Computed values

compound	symmetry	case	theory	adsorption energy of intact H$_2$O (r²SCAN) [eV]
ScTi4N5	Immm	(010) surface	r2SCAN meta-GGA	-0.63
Pt$_3$Al	P4/mbm, #127	(101)-oriented surface	r2SCAN meta-GGA	-0.74
zirconium tribromide (ZrBr$_3$)	Fddd, #70	(111)-oriented surface	r2SCAN meta-GGA	-1.04
Ti$_2$TaAu$_2$B$_4$	P2$_1$/m, #11	(001)-oriented surface	r2SCAN meta-GGA	-0.31
CuBe$_3$	R3m, #160	(0001)-oriented surface	r2SCAN meta-GGA	-0.66
dinickel germanide (Ni$_2$Ge)	P4/nmm, #129	(111)-oriented surface	r2SCAN meta-GGA	-0.40
LiSi$_8$As$_3$	P2$_1$/m, #11	(001)-oriented surface	r2SCAN meta-GGA	-1.07
RhPt$_4$Ga$_2$	Ibam, #72	(110)-oriented surface	r2SCAN meta-GGA	-0.51
Pd6AuAl	Cmcm	(010) surface	r2SCAN meta-GGA	-0.46
Hf3InGaB3	P321	(0001) surface	r2SCAN meta-GGA	-0.26
Zr$_5$N$_6$	P$\bar{3}$m1, #164	(0001)-oriented surface	r2SCAN meta-GGA	-0.49
CoNi$_9$	P2$_1$, #4	(001)-oriented surface	r2SCAN meta-GGA	-0.54
CoNiSi$_4$	P4/mmm, #123	(101)-oriented surface	r2SCAN meta-GGA	-0.22
Zr$_{16}$N$_{17}$	R$\bar{3}$m, #166	(0001)-oriented surface	r2SCAN meta-GGA	-0.40
Li$_2$RhBi	F$\bar{4}$3m, #216	(110)-oriented surface	r2SCAN meta-GGA	-1.00
NiIr$_7$	Fm$\bar{3}$m, #225	(111)-oriented surface	r2SCAN meta-GGA	-0.46
Nb$_2$TlC	R$\bar{3}$m, #166	(0001)-oriented surface	r2SCAN meta-GGA	-0.22
Ru$_3$Ir	R$\bar{3}$m, #166	(0001)-oriented surface	r2SCAN meta-GGA	-0.38
RbW$_2$O$_6$	Cmmm, #65	(010)-oriented surface	r2SCAN meta-GGA	-0.58
perovskite Ti$_3$AlC	-	(100)-oriented surface	r2SCAN meta-GGA	-0.94